DFT results

1. Zn₁₁AlSn intermetallic (space group C2/m): DFT (r2SCAN) CIE 1976 lightness 95, redness (a*) 0.00, CIELAB b* (+ yellow, − blue) 0.00, chroma (C*ab) 0.00
2. Ca2Ir (space group I4/mcm): DFT (r2SCAN) CIE 1976 lightness 70, redness (a*) 3, CIELAB b* (+ yellow, − blue) 2, chroma (C*ab) 3
3. TiCuZn intermetallic (space group P4/nmm): DFT (r2SCAN) CIE 1976 lightness 85, redness (a*) -2, CIELAB b* (+ yellow, − blue) 5, chroma (C*ab) 5
4. lanthanum cobalt silicide LaCo₃Si₇ (space group R3̄c): DFT (r2SCAN) CIE 1976 lightness 76, redness (a*) 0.00, CIELAB b* (+ yellow, − blue) 0.00, chroma (C*ab) 0.00
5. AuSb₂S₂ (space group P2₁/m): r2SCAN+rVV10 CIE 1976 lightness 69, redness (a*) 0.00, CIELAB b* (+ yellow, − blue) -1, chroma (C*ab) 1
6. CaMg₂Zn intermetallic (space group Cmcm): DFT (r2SCAN) CIE 1976 lightness 87, redness (a*) 2, CIELAB b* (+ yellow, − blue) 4, chroma (C*ab) 4
7. strontium gold phosphide Sr₆Au₅P (space group Immm): DFT (r2SCAN) CIE 1976 lightness 72, redness (a*) -1, CIELAB b* (+ yellow, − blue) 12, chroma (C*ab) 12
8. zirconium gold antimonide Zr₆AuSb₂ (space group P6̄2m): DFT (r2SCAN) CIE 1976 lightness 78, redness (a*) 0.00, CIELAB b* (+ yellow, − blue) 4, chroma (C*ab) 4
9. Ba₂CuAu intermetallic (space group Pmc2₁): DFT (r2SCAN) CIE 1976 lightness 78, redness (a*) -1, CIELAB b* (+ yellow, − blue) 12, chroma (C*ab) 12
10. Ca2IrBiN (space group P4/mmm): DFT (r2SCAN) CIE 1976 lightness 75, redness (a*) 1, CIELAB b* (+ yellow, − blue) 5, chroma (C*ab) 5
11. La₄RuSeS₂ (space group P2/m): r2SCAN+rVV10 CIE 1976 lightness 65, redness (a*) -5, CIELAB b* (+ yellow, − blue) -2, chroma (C*ab) 6
12. BaAu₂Bi₂ intermetallic (space group P4/nmm): r2SCAN+rVV10 CIE 1976 lightness 77, redness (a*) 1, CIELAB b* (+ yellow, − blue) 5, chroma (C*ab) 6
13. strontium nickel carbide Sr₄Ni₃C₅ (space group C2/m): DFT (r2SCAN) CIE 1976 lightness 65, redness (a*) -2, CIELAB b* (+ yellow, − blue) 4, chroma (C*ab) 4
14. La₃Ag₂In₂ intermetallic (space group C2/m): DFT (r2SCAN) CIE 1976 lightness 78, redness (a*) 1, CIELAB b* (+ yellow, − blue) 6, chroma (C*ab) 6
15. LaZnAl intermetallic (space group Imma): DFT (r2SCAN) CIE 1976 lightness 84, redness (a*) -2, CIELAB b* (+ yellow, − blue) 0.00, chroma (C*ab) 2
16. AgIn₃Sn₂ intermetallic (space group Cmmm): DFT (r2SCAN) CIE 1976 lightness 95, redness (a*) 0.00, CIELAB b* (+ yellow, − blue) 0.00, chroma (C*ab) 0.00